First-principles data

According to r2SCAN meta-GGA, the (11-20) surface of S2SmTl (R-3m) (4.1 Å thick) has a largest spin moment on one atom of 5.042 μB.